Calculated properties

β-Rb2CO3 (Pnma, orthorhombic), (001) surface by r2SCAN meta-GGA -> surface energy 0.29 J/m2
HgZn3Se4 (Pmn21) by r2SCAN+rVV10 -> bulk modulus 64 GPa
B2 RhGa (Pm-3m), (100) surface by r2SCAN meta-GGA -> surface energy 1.52 J/m2
ilmenite LiNbO3, Al interstitial defect (Al_i) by r2SCAN meta-GGA (remark: with one Li atom pushed out of its site, with the framework broken) -> binding energy of one added Al atom 0.67 eV